DFT results

Mg6Ag2Zn (P-3m1, No. 164) by DFT (r2SCAN) (remark: metallic, and in good metals electrons carry most of the heat) => ratio of bulk modulus to shear modulus 2.26, longitudinal sound velocity vL 4.57 km s⁻¹, transverse wave speed cT 2.41 km s⁻¹, average sound speed v_avg 2.70 km s⁻¹, Debye temperature θD 300 K, minimum lattice thermal conductivity 0.73 W m⁻¹ K⁻¹
Ba2PdGaAl6 (R-3m, No. 166) by DFT (r2SCAN) => plasma frequency ωp 3.59 eV, root mean square (RMS) electron velocity on the Fermi surface 6.39 ×10⁵ m/s, product of electrical resistivity ρ and carrier mean free path λ 26.9 ×10⁻¹⁶ Ω m², minimum plasma frequency 3.20 eV, ωp,max 4.27 eV, ρ0λ along the best axis 20.0 ×10⁻¹⁶ Ω m²
La3Pd2Pt2Ge4 (Immm, No. 71) by DFT (r2SCAN) => average interband contribution to Im(ε) in the 800–2500 nm range 30
ordered Ba0.5Ca0.5AuP (P-3m1, No. 164) by DFT (r2SCAN) => σ_abs/V for a small spherical nanoparticle in water at λ = 400–700 nm 11 μm²/μm³, σ_abs/V for a small spherical nanoparticle in water at λ = 700–1350 nm 3.3 μm²/μm³
ZrFe4Al8 (I4/mmm) by DFT (r2SCAN) => V/N 14.1 Å^3/atom
Ni3Pd3Pt (R-3, No. 148) by DFT (r2SCAN) => Ni spin moment magnitude (with SOC) 1.00 μ_B, Pd spin moment magnitude (with SOC) 0.25 μ_B, Pt spin moment magnitude (with SOC) 0.36 μ_B, net μ_spin (SOC) 3.84 μB per formula unit
Sc12Cu5In (Immm, No. 71) by DFT (r2SCAN) => elastic constant C11 118 GPa, elastic constant C12 50.4 GPa, elastic constant C13 46.0 GPa, elastic constant C22 116 GPa, elastic constant C23 63.5 GPa, elastic constant C33 119 GPa
Na4MnO4 (P-1) by r²SCAN+U => local magnetic moment on Mn 2.38 μ_B
Pd5Te7 (C2/m, No. 12) by DFT (r2SCAN) => imaginary dielectric function ε2 (interband only) at 0.5 eV 93, imaginary dielectric function ε2 (interband only) at 0.75 eV 70, imaginary dielectric function ε2 (interband only) at 1 eV 54, imaginary dielectric function ε2 (interband only) at 1.25 eV 43, imaginary dielectric function ε2 (interband only) at 1.5 eV 35, imaginary dielectric function ε2 (interband only) at 2 eV 18
ordered Ba1.75Sr1.25WN4 (P2_1, No. 4) by r²SCAN + SOC => spin-orbit-induced spin splitting in the valence band 0.00 meV, conduction-band spin splitting 0.00 meV
BaSbO3 (R-3) by DFT (r2SCAN) => ab-plane effective electron mass 0.29 m_0, electron effective mass me* along the c direction 0.32 m_0
TbCo3B2 (P6/mmm, No. 191) by DFT (r2SCAN) => electronic density of states at the Fermi level N(EF) 0.32 per eV per atom